r2SCAN+rVV10 gives a surface Ir atom (bonded to O and 9 Ir, and to N of the adsorbate; 1.0 Å below the adsorbate-free surface's top heavy atom) beside intact adsorbed NH2 on (2×2)-O_fcc/Ir(111) at θ_O = 0.25 (adsorbed at a surface density of 0.98 × 10¹⁴ per cm²) an iridium–oxygen bond length of 2.05 Å, a shortest Ir–Ir bond length of 2.63 Å, an Ir-Ir bond length (max) of 2.93 Å and a length of the Ir-N bond to the adsorbed species of 2.11 Å.